Formula & System & Functional & Remark & Result \\
\hline
silicon dangling bond with three silicon back bonds near the interface of HfO₂ on SiO₂/Si(001) & 0.6 Å into the Si from interface 4, the lower (001) face of Si against SiO2, total charge 0, reaction: Si-F + H2O → Si-OH + HF & r2SCAN+rVV10 & one path at one site in one model; not checked against measurements & energy of the initial state relative to the neutral passivated site alone and H2O in the gas -0.01 eV; energy of the transition state relative to the neutral passivated site alone and H2O in the gas 1.31 eV; energy of the final state relative to the neutral passivated site alone and H2O in the gas 0.30 eV \\
threefold-coordinated Si atom bonded to two N and one O, close to the Si₄O₅N₂/Si(001) interface & 1.9 Å into the amorphous Si4O5N2 from interface 1, total charge 0, reaction: Si-H + H2O → Si-OH + H2 & HSE06 hybrid DFT & one path at one site in one model; not checked against measurements & energy of the initial state relative to the neutral passivated site alone and H2O in the gas -0.22 eV; energy of the transition state relative to the neutral passivated site alone and H2O in the gas 1.69 eV; energy of the final state relative to the neutral passivated site alone and H2O in the gas -0.73 eV \\
threefold-coordinated Si with two C and one N neighbours and an unpaired dangling bond, near the nitrided SiO₂/4H-SiC(11-20) interface & 0.6 Å into the 4H-SiC from interface 2, total charge 0, reaction: Si-H + H2O → Si-OH + H2 & RPBE & one path at one site in one model; an end point may not be fully relaxed; not checked against measurements & energy of the initial state relative to the neutral passivated site alone and H2O in the gas 2.02 eV; energy of the transition state relative to the neutral passivated site alone and H2O in the gas 2.40 eV; energy of the final state relative to the neutral passivated site alone and H2O in the gas -0.06 eV \\
Si dangling bond (back-bonded to two Ge and one O) near the HfO₂/SiO₂/Si₀.₇₅Ge₀.₂₅(001) interface with Si₀.₇₅Ge₀.₂₅ strained to Si & 0.4 Å into the Si0.75Ge0.25 from interface 4, the lower (001) face of Si0.75Ge0.25 against SiO2, total charge 0, reaction: among the atoms of Si-Cl + H2O, a step that breaks Si-Cl and forms Si-O, Hf-Cl and Cl-H & r2SCAN meta-GGA & one path at one site in one model; the reactants have a lower arrangement; not checked against measurements & energy of the initial state relative to the neutral passivated site alone and H2O in the gas 0.21 eV \\
silicon dangling bond with three oxygen back bonds near the interface between SiO₂ and Si(001) (model 2) & 2.6 Å into the amorphous SiO2 from interface 1, total charge 0, reaction: Si-H + H2O → Si-OH + H2 & HSE06 hybrid DFT & one path at one site in one model; not checked against measurements & energy of the initial state relative to the neutral passivated site alone and H2O in the gas -0.12 eV; energy of the transition state relative to the neutral passivated site alone and H2O in the gas 1.77 eV \\
Si DB backed by three N atoms near the interface of Si₃N₄ with the polar faces of GaN & 1.0 Å into the amorphous Si3N4 from interface 2, the N face, (000-1), of GaN against Si3N4, total charge 0, reaction: Si-H + H2O → Si-OH + H2 & r2SCAN+rVV10 & one path at one site in one model; not checked against measurements & energy of the initial state relative to the neutral passivated site alone and H2O in the gas -0.45 eV; energy of the transition state relative to the neutral passivated site alone and H2O in the gas 1.38 eV; energy of the final state relative to the neutral passivated site alone and H2O in the gas -0.12 eV \\
unsaturated As bond with As, Ga and In back-bonds, one each, near the interface of Al₂O₃ on As-terminated In₀.₅Ga₀.₅As(001) & 1.3 Å into the In0.5Ga0.5As from interface 1, the upper As-terminated (001) face of In0.5Ga0.5As against Al2O3, total charge 0, reaction: As-H + H2O → As-OH + H2 & RPBE & one path at one site in one model; an end point may not be fully relaxed; not checked against measurements & energy of the initial state relative to the neutral passivated site alone and H2O in the gas 0.41 eV \\
•Si≡Si3 defect near the Al₂O₃/Si(001) interface & 0.9 Å into the Si from interface 1, the upper (001) face of Si against Al2O3, total charge 0, reaction: Si-H + H2O → Si-OH + H2 & RPBE & one path at one site in one model; not checked against measurements & energy of the initial state relative to the neutral passivated site alone and H2O in the gas 0.85 eV; energy of the final state relative to the neutral passivated site alone and H2O in the gas 0.64 eV \\